According to r2SCAN, BaRh2Sn (R-3m) has a formation energy of -0.50 eV atom⁻¹.

According to PET-OMat-S (machine-learned potential), Ta7Cu6 (R-3m) has a formation energy of 0.02 eV atom⁻¹.

At the LAK level, Ti2MoCo (Fm-3m) (remark: doubtful: it includes the strain energy of another functional's geometry) shows a formation energy of -0.11 eV atom⁻¹.

At the PET-OMat-S (machine-learned potential) level, Y2IrCo3 (R-3m) shows a formation energy of -0.39 eV atom⁻¹.